Computed values

Within DD-r²SCANH, RaPbSe₂ in R3̄m, no. 166 is found to have a calculated VBM–CBM gap of 2.45 eV.
Within HSEsol, monoclinic Ta<sub>5</sub>Au in P2/m is found to have a D(E) averaged from about 0.4 eV below to about 0.4 eV above E<sub>F</sub> of 0.726 states/eV per atom.
trigonal Ba<sub>3</sub>P<sub>2</sub>O<sub>2</sub>Se<sub>6</sub> in P-3m1 (+1.5% biaxial strain in the (0001) plane) was studied in DFT (r2SCAN), where its lowest optical phonon frequency at Γ (imaginary shown as negative) equals -36.00 1/cm, its ⟨ε<sub>∞</sub>⟩ equals 4.504 and its mean long-wavelength refractive index equals 2.122.
Within DFT (r2SCAN), CsRbSe in F-43m is found to have an atomic volume of 47.1 Å3/atom.
Within DFT (r2SCAN), triclinic ZnAlGaSe<sub>2</sub>STe in P1 is found to have a shear sound speed (polycrystalline) of 2.394 km/s and a Θ<sub>D</sub> (elastic) of 270.3 K.
Within PET-OMat-S (machine-learned potential), hexagonal PtB in P6<sub>3</sub>/mmc (remark: without LO-TO splitting) is found to have a highest optical phonon frequency at Γ of 793 1/cm.
rhombohedral Pb<sub>3</sub>Si<sub>4</sub> in R-3m was studied in optPBE-vdW (remark: doubtful: it includes the strain energy of another functional's geometry), where its E<sub>f</sub> equals 0.44 eV atom⁻¹.
rhombohedral CaCuZnAl in R3m was studied in DFT-PBEsol, where its B<sub>0</sub> equals 57 GPa.
tetragonal Rb<sub>2</sub>PdH<sub>2</sub> in I4/mmm was studied in sX-LDA, where its average electron effective mass equals 0.34 m_0.
tetragonal LiAgIn<sub>2</sub>S<sub>4</sub> in I-4 was studied in DFT-PBEsol, where its calculated VBM–CBM gap equals 1.22 eV.
Within hybrid DFT (HSE06), tetragonal ZrNBr in P4/nmm is found to have a calculated VBM–CBM gap of 3.35 eV.
Within DFT-PBEsol, Ni3In in P63/mmc (+4.5% biaxial strain in the (11-20) plane) is found to have a D(E) averaged from about 0.2 eV below to about 0.2 eV above E<sub>F</sub> of 1.208 states/eV per atom, a spin polarization near the Fermi level of -39.30 %, a max. atomic spin moment m<sub>s</sub> of 0.206 μB, an E(ε) − E(0) of 42.10 meV per atom and an average in-plane stress (tensile positive) of 11.38 GPa.
tetragonal HgSnAs<sub>2</sub> in I-42d was studied in MACE-MPA-0 (machine-learned potential) (remark: without LO-TO splitting), where its highest optical phonon frequency at Γ equals 199 1/cm.
monoclinic VSnSSe<sub>3</sub> in Cm was studied in r²SCAN+rVV10, where its D(E) averaged from about 0.2 eV below to about 0.2 eV above E<sub>F</sub> equals 0.286 states/eV per atom, its spin polarization near the Fermi level equals 55.69 % and its max. atomic spin moment m<sub>s</sub> equals 1.382 μB.
Within r²SCAN+rVV10, orthorhombic Sr<sub>2</sub>YScNi<sub>4</sub>Zn<sub>2</sub> in C222 is found to have an atomic volume of 19.5 Å3/atom.
tetragonal Nb<sub>3</sub>IrPd<sub>2</sub> in P4/mmm was studied in hybrid DFT (HSE06), where its atomic volume equals 15.9 Å3/atom.
hexagonal RbCaAt<sub>3</sub> in P6<sub>3</sub>/mmc (on the lattice of CsCaAt3) was studied in DD-r²SCANH, where its calculated VBM–CBM gap equals 4.52 eV.
tetragonal Ag<sub>2</sub>CdGeS<sub>4</sub> in I-4 (+2.25% biaxial strain in the (001) plane, other dimensions held) was studied in DFT (r2SCAN) (remark: without LO-TO splitting), where its highest optical phonon frequency at Γ equals 348 1/cm.
Ti2VSi2Ge in Cmmm was studied in DFT-PBEsol, where its lowest optical phonon frequency at Γ (imaginary shown as negative) equals 58.96 1/cm, its λ equals 0.878 and its electronic MFP λ<sub>e</sub> (T = 300 K) equals 2.851 nm.
BaTiF6 in Fm-3m was studied in PET-MAD-S 1.6 (machine-learned potential), where its atomic volume equals 22.5 Å3/atom.
famatinite (Cu<sub>3</sub>SbS<sub>4</sub>) was studied in LDA (VWN), where its calculated VBM–CBM gap equals 0.00 eV. When it is measured, the band gap is 0.74 eV (famatinite, 298 K).
Within SevenNet-0+D3(BJ) (machine-learned potential), rhombohedral MgLu<sub>2</sub>GeO<sub>6</sub> in R3 is found to have a lowest optical phonon frequency at Γ (imaginary shown as negative) of 117.5 1/cm.
rhombohedral Cd<sub>5</sub>SSe<sub>3</sub>Te in R3m (at 4 GPa) was studied in GW (G0W0@r²SCAN), where its calculated E<sub>g</sub>^dir equals 1.043 eV.
Within DFT (r2SCAN), cubic TaRu<sub>2</sub>Ti in Fm-3m is found to have a D<sub>calc</sub> of 11.87 g/cm3, an average nearest-neighbor distance ⟨d<sub>NN</sub>⟩ of 2.695 Å, a lattice parameter a of 6.224 Å and a Ti-site bond length averaged over the 8 nearest neighbours of 2.695 Å.